First-principles data

| Compound | Symmetry | Method | Remark | Magnetic moment per atom [μB/atom] |
|---|---|---|---|---|
| Ti3MoN | Pm-3m, #221 | r2SCAN | - | 0.00 |
| Hf3InO | Pm-3m | r2SCAN | - | 0.00 |
| Na3Zn2Al3S8 | P-4, #81 | r2SCAN | - | 0.00 |
| Nb3N2 | Pbcn, #60 | r2SCAN+rVV10 | - | 0.00 |
| HfTa3Ni3Al5 | Cm | PBEsol | - | 0.00 |
| DyTcB2 | Pnma, #62 | r2SCAN | 4f moments left out | 0.00 |
| ordered Hf0.25Zr0.75Si2 | Pmm2, #25 | r2SCAN | - | 0.00 |
| Li7CuTe2O10 | P-1, #2 | r2SCAN | - | 0.00 |
| Sc3ZnO | Pm-3m, #221 | r2SCAN | - | 0.00 |
| Ti2Si | P6_222, #180 | r2SCAN | - | 0.00 |
| Cd9O2S7 | P2_1, #4 | r2SCAN+rVV10 | - | 0.00 |
| TiV11B8C4 | Cmmm | r2SCAN | - | 0.00 |